First-principles data

formula & symmetry & case & method & remark & result \\
\hline
orthorhombic Zn$_5$AuCa$_6$ (010) & Cmmm & thickness t = 15.3 Å & BEEF-vdW & - & density of states within about 0.2 eV of the Fermi level 0.793 states/eV per atom \\
Ba2SrCa & R3m & (11-20) surface, 4.2 Å film & HSE06 & doubtful: the cells may differ in a second way, such as a distortion that only some of them made, so their differences needn't come from the stated change & density of states within about 0.2 eV of the Fermi level 1.671 states/eV per atom \\
CaNiGa4 & Pmma & (001) surface, 13.6 Å film & HSE06 & - & density of states within about 0.2 eV of the Fermi level 0.238 states/eV per atom \\
hexagonal Sn$_2$Ga$_3$FeSc$_3$ & P$\bar{6}$2m & - & PBEsol & - & density of states within about 0.2 eV of the Fermi level 0.341 states/eV per atom; shear modulus (Hill average) 47.34 GPa; Young's modulus (Hill average) 119.9 GPa; elastic constant C11 129.5 GPa; elastic constant C12 63.06 GPa; elastic constant C13 57.43 GPa \\
tetragonal FeHf$_4$ & I4/m & - & LDA+SOC & - & density of states within about 0.2 eV of the Fermi level 1.183 states/eV per atom; largest spin moment on one atom 0.263 μB; largest orbital moment on one atom, in size 0.007 μB \\
tetragonal palladium silicide (Pd$_2$Si) & P4/nmm & - & TM & - & density of states within about 0.2 eV of the Fermi level 0.134 states/eV per atom \\
cubic SnCuRhMg (110) & F$\bar{4}$3m & thickness t = 8.9 Å & HSE06 & - & density of states within about 0.2 eV of the Fermi level 0.319 states/eV per atom \\
tetragonal Co$_2$CaSiP (100) & I4mm & thickness t = 7.6 Å & r2SCAN+rVV10 & - & density of states within about 0.2 eV of the Fermi level 0.740 states/eV per atom \\
cubic RhMnSb (110) & F$\bar{4}$3m & thickness t = 8.5 Å & PBEsol & - & density of states within about 0.2 eV of the Fermi level 0.752 states/eV per atom; spin polarisation near the Fermi level -3.19 %; largest spin moment on one atom 3.862 μB \\
monoclinic MoNbS$_2$Se$_2$ & Cm & 2D sheet, 2-layer-thick film & r2SCAN+D3(BJ)-ATM & - & density of states within about 0.2 eV of the Fermi level 0.500 states/eV per atom \\
tetragonal SmRh2Ge2 & #139 & (100) face, thickness t = 8.2 Å & PBEsol & - & density of states within about 0.2 eV of the Fermi level 2.189 states/eV per atom; spin polarisation near the Fermi level 81.22 %; largest spin moment on one atom 5.708 μB \\
hexagonal Zn$_6$Au$_3$Ca$_2$ (10$\bar{1}$0) & P$\bar{6}$2m & thickness t = 13.2 Å & HSE06 & doubtful & density of states within about 0.2 eV of the Fermi level 0.314 states/eV per atom \\
VSnS2Se2 & P2/m & - & vdW-DF-C09 & - & density of states within about 0.2 eV of the Fermi level 0.568 states/eV per atom; spin polarisation near the Fermi level 41.62 %; largest spin moment on one atom 0.781 μB \\
InAg$_3$Ba & - & (100) thin film, approx. thickness 8 Å, Au instead of the outermost Ag & PBEsol & - & density of states within about 0.2 eV of the Fermi level 0.476 states/eV per atom \\
tetragonal Rh$_8$V (100) & I4/mmm & thickness t = 8.0 Å & HSE06 & - & density of states within about 0.2 eV of the Fermi level 0.776 states/eV per atom \\
MnCoNi2 & I4/mmm & (100) surface, 6.9 Å film & N12 & - & density of states within about 0.2 eV of the Fermi level 1.436 states/eV per atom; spin polarisation near the Fermi level -15.44 %; largest spin moment on one atom 3.584 μB \\